Calculated properties

Task: estimate the r²SCAN result for orthorhombic RbAlTiO4 (Pna2_1).
Answer: ΔHf -3.05 eV per atom

Task: estimate the r²SCAN result for hexagonal EuNiGeH2 (P6_3/mmc).
Answer: ΔHf -0.55 eV per atom

Q: What does r2SCAN+rVV10 give for monoclinic Cs4CuAgAs2 (C2/m)?
A: The ΔHf is -0.47 eV per atom.

Task: estimate the r2SCAN+U result for triclinic Li2AgNiCl6 (P1).
Answer: ΔHf -1.25 eV per atom

Q: What does r²SCAN give for triclinic Ba3EuF10 (P-1)?
A: The ΔHf is -3.83 eV per atom.

Task: estimate the r²SCAN result for monoclinic La11Cu4Si6 (C2/m).
Answer: ΔHf -0.59 eV per atom

Q: What does r²SCAN give for tetragonal CaScMg2 (P4/mmm)?
A: The ΔHf is -0.04 eV per atom.

Task: estimate the r²SCAN result for hexagonal HfAg2Zn3 (P6/mmm).
Answer: ΔHf -0.01 eV per atom

Task: estimate the r2SCAN+rVV10 result for tetragonal RaMn2Sb2 (I4/mmm).
Answer: ΔHf -0.71 eV per atom

Q: What does r²SCAN give for tetragonal LaSc2Mg3 (P4/mmm)?
A: The ΔHf is -0.05 eV per atom.

Q: What does r2SCAN+U give for rhombohedral Li3Cu3MnO8 (R-3m)?
A: The ΔHf is -1.37 eV per atom.

Task: estimate the r2SCAN+rVV10 result for monoclinic C2H5NS (P2_1/c).
Answer: ΔHf -0.18 eV per atom

Task: estimate the r2SCAN+U result for triclinic indium manganite (P-1).
Answer: ΔHf -1.92 eV per atom

Q: What does r²SCAN give for tetragonal HfZrFe2 (P4/mmm)?
A: The ΔHf is -0.07 eV per atom.

Q: What does r²SCAN give for tetragonal FeBON (P4/nmm)?
A: The ΔHf is -0.59 eV per atom.

Q: What does r2SCAN+rVV10 give for monoclinic TlHgInCl2 (P2_1/m)?
A: The ΔHf is -0.81 eV per atom.

Q: What does r²SCAN give for orthorhombic BaPdCuAl5 (Imm2)?
A: The ΔHf is -0.47 eV per atom.

Q: What does r²SCAN give for rhombohedral KPmO2 (R-3m)?
A: The ΔHf is -2.87 eV per atom.

Q: What does r²SCAN give for rhombohedral ScMg2Cu9 (R-3m)?
A: The ΔHf is -0.14 eV per atom.

Q: What does r²SCAN give for hexagonal ZrNiSb (P-6m2)?
A: The ΔHf is -0.59 eV per atom.

Q: What does r2SCAN+rVV10 give for orthorhombic TlCeMgS3 (Pnma)?
A: The ΔHf is -1.63 eV per atom.

Q: What does r²SCAN give for infinite-layer CaCuO2?
A: The ΔHf is -2.00 eV per atom.

Task: estimate the r²SCAN result for Ta2Pd (Fmmm).
Answer: ΔHf -0.23 eV per atom

Task: estimate the r2SCAN+rVV10 result for monoclinic EuGdAgTe3 (P2_1/m).
Answer: ΔHf -1.39 eV per atom

Q: What does r²SCAN give for monoclinic Ca2P2S6 (P2_1/c)?
A: The ΔHf is -1.25 eV per atom.

Q: What does r²SCAN give for orthorhombic Ca2Rh2In (Immm)?
A: The ΔHf is -0.57 eV per atom.

Q: What does r²SCAN give for orthorhombic La5Ir6In11 (Cmmm)?
A: The ΔHf is -0.68 eV per atom.

Q: What does r²SCAN give for monoclinic TlThF5 (P2_1/c)?
A: The ΔHf is -3.77 eV per atom.

Task: estimate the r²SCAN result for TaIrCuGa (F-43m).
Answer: ΔHf -0.38 eV per atom

Task: estimate the r²SCAN result for Sc3Cu2Zn4 (C2/m).
Answer: ΔHf -0.34 eV per atom

Experimentally, Cs2S (Pnma) has a formation enthalpy of -339.5 kJ/mol (298 K).
Q: What does r2SCAN+rVV10 give for Cs2S (P63/mmc)?
A: The ΔHf is -1.25 eV per atom.

Task: estimate the r2SCAN+rVV10 result for monoclinic iridium(III) iodide (C2/m).
Answer: ΔHf -0.20 eV per atom